Simulation summary

## Ge3La8Se5 (space group R-3m), Se-site S (SSe) (site 1 of 3), 1 in 10
LDA results
remark: doubtful: it includes the strain energy of another functional's geometry
substitution energy: -0.45 eV

## FePd14Ta (space group P4/mmm)
PBEsol+DMFT results
largest lasting moment of a d shell in the paramagnet: 2.809 μB
largest instantaneous moment of a d shell: 2.912 μB

## AlNb2V3 (space group P63/mmc), (10-10) facet, 8.4 Å film
r²SCAN results
surface energy: 2.60 J/m²

## As2CaPd (space group P21/m), neutral Ca monovacancy (VCa), 32-atom cell, from the pure elements
r²SCAN results
remark: doubtful
formation energy: 3.62 eV

## Cl2CoO8, Cl-site S (SCl) in a sheet, 1 in 6
r²SCAN results
net spin moment of the cell: 10 μB
largest spin moment on one atom: 2.758 μB

## NV2Zn (space group P63/mmc), (10-10) facet, 5.0 Å film
r²SCAN results
work function: 4.05 eV

## BaSrTlInI6 (space group R3)
r²SCAN results
elastic Debye temperature: 78.71 K

## LiRbTe (space group P4/nmm)
r²SCAN results
electron effective mass: 0.26 electron masses

## L12 Ni3Sn (space group Pm-3m), Sn-site As (AsSn), 1 in 8
LDA results
remark: doubtful: it includes the strain energy of another functional's geometry
substitution energy: -0.02 eV

## Br2Cl4Cs2Te (space group I4/mmm)
HSE06 results
lattice constant a: 7.775 Å
lattice constant c: 10.79 Å

## Co3La2Ru (space group P63/mmc), (10-10) facet, 8.9 Å film
GGA-PBEsol results
mean distance to the nearest neighbour: 2.551 Å
distance between the film's outermost nuclei: 7.946 Å
shortest distance between two atoms: 2.328 Å

## LaP2Rh2 (space group P3221), neutral La-on-Rh antisite defect (LaRh) (site 2 of 2), 30-atom cell, from the pure elements
GGA-PBEsol results
formation energy: 2.96 eV

## cobalt(II) fluorosulfate (CoS2O6F2) (space group P-3)
rVV10 results
bulk modulus: 24 GPa

## Sc3RuGa2Al3 (space group P-62m)
r²SCAN results
bulk modulus: 106 GPa

## chalcopyrite zinc silicon phosphide, Zn-site Ru (RuZn), 10% Ru
GGA-PBEsol results
calculated widest gap near the Fermi level: 0.465 eV
calculated gap between filled and empty levels: 0.033 eV
experiment: undoped ZnSiP2 (I-42d): band gap = 2.13 eV (77 K, pseudodirect, possibly indirect or defect-related; E perpendicular to c, absorption)

## ordered Rb0.2K0.8F (space group C2/m)
HISS results
remark: doubtful
hole mass (harmonic mean over directions): 3.160 m_e